crystal & space group & theory & remark & enthalpy of formation [eV/atom] \\
\hline
Mg6Pd2Cu & P-3m1 & vdW-DF3-opt2 & doubtful: it includes the strain energy of another functional's geometry & -0.35 \\
Ca2PtAs2 & C2/m & r2SCAN+SOC & doubtful: it includes the strain energy of another functional's geometry & -1.12 \\
LaPtSiGe & Amm2 & r2SCAN+SOC & - & -1.04 \\
MgCd3Hf4Bi4 & Amm2 & GGA-PBEsol & - & -0.17 \\
CuAsO2 & P-1 & rVV10 & - & -0.92 \\
Zr3NbPd2 & P4/mmm & HSE & doubtful: it includes the strain energy of another functional's geometry & -0.45 \\
Te4O9 & R-3 & SevenNet-l3i5 (machine-learned potential) & doubtful: it includes the strain energy of another functional's geometry & -0.95 \\
InGaO3 & Cmc21 & PBEsol+D3(BJ) & doubtful: it relaxed to a cell whose proportions differ from the given one's by over 8% & -1.74 \\